Computed values

V₃C₂Si (P6₃/mmc), aluminum substituting for silicon, 1-in-8 replacement; PET-OMAD-S (machine-learned potential); substitution energy: 0.2 eV
ordered PbS₀.₈Te₀.₂ (001) surface (Immm), 10.6-Å-thick slab; r2SCAN meta-GGA; mean nearest-neighbour distance: 2.857 Å; separation of the film's two opposite outermost atomic planes: 8.660 Å; minimum interatomic distance: 2.799 Å
CsCl-type TlSm (110) surface, 8.2-Å-thick slab; DFT (PBEsol); mean nearest-neighbour distance: 3.335 Å; separation of the film's two opposite outermost atomic planes: 5.459 Å; minimum interatomic distance: 3.323 Å
Al₆Cu₃Sr₂ (101̄0) surface (P6̄2m), 13.4-Å-thick slab; HSE06 hybrid DFT; calculated energy band gap: 0.0 eV
AlGa₆P₂As₅ (Cm), silicon substituting for phosphorus (next to 1 Al and 3 Ga), 1-in-6 replacement; DFT (PBEsol); substitution energy: 1.7 eV
Ga₄InN₂As₃ (112̄0) surface (R3m), 3.7-Å-thick slab; r2SCAN meta-GGA; calculated direct band gap: 2.097 eV
Al₃Ga₂InAs₆ (Pmm2), silicon substituting for indium, 1-in-4 replacement; mTASK; calculated maximum bandgap in the neighbourhood of the Fermi energy: 2.094 eV; calculated energy gap between occupied and unoccupied states: 0.000 eV
Hf5Co4Pd (P4/mmm), (110) surface, 8.8 Å film; r2SCAN meta-GGA; mean nearest-neighbour distance: 2.633 Å; separation of the film's two opposite outermost atomic planes: 6.963 Å; minimum interatomic distance: 2.497 Å